CuZn2(AsO4)2 [#2] was studied in r²SCAN+U, where its net magnetic moment equals 0.00 μB per atom.